Task: estimate the rev-vdW-DF2 result for Sn on the vanadium site (Sn_V) in CV2 in P-3m1, No. 164 (on 1 of 18 sublattice sites).
Answer: electronic density of states near the Fermi level (within about 0.4 eV) 0.600 states/eV per atom

Task: estimate the HSE06 hybrid DFT result for Rh substituting for Co in MgTaRuCo in F-43m (1 in 8).
Answer: electronic density of states near the Fermi level (within about 0.4 eV) 0.124 states/eV per atom

Task: estimate the r2SCAN+SOC result for SrCd2Ge2 in I4/mmm, No. 139.
Answer: electronic density of states near the Fermi level (within about 0.4 eV) 0.325 states/eV per atom

Task: estimate the optB88-vdW result for a neutral Ga vacancy (8-fold site) in Ca2Pt4AgGa3 in P-4m2 (30-atom cell).
Answer: electronic density of states near the Fermi level (within about 0.4 eV) 0.336 states/eV per atom

Task: estimate the HISS result for N on the O site (N_O) (next to 2 Al) in brownmillerite-type Ca2MnAlO5 (on 1 of 20 sublattice sites).
Answer: electronic density of states near the Fermi level (within about 0.4 eV) 0.025 states/eV per atom, spin polarisation in the vicinity of the Fermi level 100 %, net μ_spin per cell 15 μB and largest single-site spin moment (m_max) 3.475 μB

Q: What does HSE06 hybrid DFT give for a neutral Ga-on-Zr antisite (Ga_Zr) (site 1 of 2) in Zr4AuGaN2 in P-6m2, No. 187 (periodic cell with 32 atoms)?
A: The electronic density of states near the Fermi level (within about 0.4 eV) is 0.348 states/eV per atom.

Task: estimate the DFT (PBEsol) result for the neutral Ta vacancy (V_Ta) (next to 6 Ru and 8 Ta) in Ta2Ru in Cmcm, No. 63 (periodic cell with 36 atoms).
Answer: electronic density of states near the Fermi level (within about 0.4 eV) 0.669 states/eV per atom

Task: estimate the DFT (PBEsol) result for Sb substituting for Te (4-fold site) in Cr4VTe8 in P-3m1 (1 in 16).
Answer: electronic density of states near the Fermi level (within about 0.4 eV) 0.564 states/eV per atom, spin polarisation in the vicinity of the Fermi level 53.94 %, net μ_spin per cell 24.7 μB and largest single-site spin moment (m_max) 2.965 μB

Task: estimate the r2SCAN meta-GGA result for Ir on the Co site (Ir_Co) (site 1 of 2) in G-phase Ti6Co7Al16 (on 1 of 7 sublattice sites).
Answer: electronic density of states near the Fermi level (within about 0.4 eV) 0.707 states/eV per atom

Q: What does r2SCAN meta-GGA give for Sb on the Ca site (Sb_Ca) in CaTi2O4 in Cmcm, No. 63 (on 1 of 6 sublattice sites)?
A: The electronic density of states near the Fermi level (within about 0.4 eV) is 0.430 states/eV per atom.

Task: estimate the vdW-DF-cx result for Au8Zn2Sn in C2/m, No. 12.
Answer: electronic density of states near the Fermi level (within about 0.4 eV) 0.259 states/eV per atom

Task: estimate the SOGGA result for Ti on the Hf site (Ti_Hf) (site 2 of 2) in Hf2Pt3Ni3 in P63/mmc, No. 194 (on 1 of 12 sublattice sites).
Answer: electronic density of states near the Fermi level (within about 0.4 eV) 0.232 states/eV per atom

Q: What does vdW-DF3-opt1 give for Zr2Ni2Sn in P42/mnm, No. 136?
A: The electronic density of states near the Fermi level (within about 0.4 eV) is 0.581 states/eV per atom.

Q: What does BLYP give for a neutral Ni-on-Ag antisite (Ni_Ag) in Ag2Cu3NiSn2 in Pmm2, No. 25 (periodic cell with 32 atoms)?
A: The electronic density of states near the Fermi level (within about 0.4 eV) is 0.393 states/eV per atom.

Q: What does DFT (PBEsol) give for Eu2ZnCu3Ga4 in Cm, No. 8?
A: The electronic density of states near the Fermi level (within about 0.4 eV) is 1.677 states/eV per atom, the spin polarisation in the vicinity of the Fermi level is 71.34 %, the largest single-site spin moment (m_max) is 6.699 μB and the mixing energy relative to EuCu2Ga2 and EuZn2Ga2 in the P4/nmm structure is -0.922 meV atom⁻¹.

Q: What does r2SCAN+D3(BJ) give for a neutral interstitial C atom (C_i) in TiTe (titanium monotelluride) in P4/nmm, No. 129 (periodic cell with 32 atoms)?
A: The electronic density of states near the Fermi level (within about 0.4 eV) is 0.698 states/eV per atom.

Task: estimate the BEEF-vdW result for the neutral Y vacancy (V_Y) (next to 3 Ge) in Y8AuGe5 in I-4, No. 82 (periodic cell with 28 atoms).
Answer: electronic density of states near the Fermi level (within about 0.4 eV) 0.592 states/eV per atom

Task: estimate the HSE06 hybrid DFT result for In on the Sn site (In_Sn) in MgRhCuSn in F-43m, No. 216 (7.69% In doping).
Answer: electronic density of states near the Fermi level (within about 0.4 eV) 0.324 states/eV per atom

Task: estimate the HSE06 hybrid DFT result for N on the O site (N_O) in double perovskite Ba2NiOsO6 (on 1 of 24 sublattice sites) (remark: doubtful: the cells may be in different spin or electronic states, so their differences needn't come from the stated change).
Answer: electronic density of states near the Fermi level (within about 0.4 eV) 0.019 states/eV per atom

Task: estimate the DFT (PBEsol) result for La2Au4Ga3Si in C222, No. 21 (remark: doubtful: it relaxed to a cell whose proportions differ from the given one's by over 8%).
Answer: electronic density of states near the Fermi level (within about 0.4 eV) 0.501 states/eV per atom

Task: estimate the DFT-LDA result for the neutral Ir vacancy (V_Ir) in Ti2Ir in I4/mmm, No. 139 (periodic cell with 27 atoms).
Answer: electronic density of states near the Fermi level (within about 0.4 eV) 0.718 states/eV per atom

Q: What does r2SCAN meta-GGA give for TaCoSi in Pnma?
A: The electronic density of states near the Fermi level (within about 0.4 eV) is 0.391 states/eV per atom.

Q: What does GAM give for a neutral Sr-on-Pt antisite (Sr_Pt) in SrCa3Pt in Pm-3m, No. 221 (periodic cell with 40 atoms)?
A: The electronic density of states near the Fermi level (within about 0.4 eV) is 0.720 states/eV per atom.

Task: estimate the optB86b-vdW result for Pt5NiAl9 in P3m1, No. 156.
Answer: electronic density of states near the Fermi level (within about 0.4 eV) 0.207 states/eV per atom

Task: estimate the r2SCAN+SOC result for Te on the P site (Te_P) in In4NP2As in Pmm2, No. 25 (on 1 of 8 sublattice sites).
Answer: electronic density of states near the Fermi level (within about 0.4 eV) 0.102 states/eV per atom

Task: estimate the r2SCAN+D3(BJ) result for Ti substituting for Ta (site 1 of 4) in Ta5Nb2MoC8 in C2/m (1 in 10).
Answer: electronic density of states near the Fermi level (within about 0.4 eV) 0.315 states/eV per atom

Task: estimate the DFT (PBEsol) result for Cd on the Pt site (Cd_Pt) in L11 PtCu (25% Cd doping).
Answer: electronic density of states near the Fermi level (within about 0.4 eV) 0.498 states/eV per atom

Task: estimate the HSE06 hybrid DFT result for W2MoPd in P4/nmm, No. 129 (remark: doubtful: the average over energy may be far from the value at the Fermi level itself, and can even change the other way).
Answer: electronic density of states near the Fermi level (within about 0.4 eV) 0.578 states/eV per atom

Task: estimate the DFT-LDA result for Fe8Al in I4/mmm, No. 139.
Answer: electronic density of states near the Fermi level (within about 0.4 eV) 1.065 states/eV per atom, spin polarisation in the vicinity of the Fermi level -3.87 % and largest single-site spin moment (m_max) 2.256 μB

Task: estimate the DFT (PBEsol) result for the neutral Cu vacancy (V_Cu) (next to 10 Zn) in MgCu3Zn9 in P-1, No. 2 (periodic cell with 26 atoms).
Answer: electronic density of states near the Fermi level (within about 0.4 eV) 0.264 states/eV per atom

Q: What does mBEEF give for Sr4MgIn3 in R-3m, No. 166?
A: The electronic density of states near the Fermi level (within about 0.4 eV) is 0.596 states/eV per atom.

Task: estimate the DFT (PBEsol) result for Te on the Sb site (Te_Sb) (site 1 of 2) in In3GaSb4 in C2, No. 5 (on 1 of 12 sublattice sites).
Answer: electronic density of states near the Fermi level (within about 0.4 eV) 0.425 states/eV per atom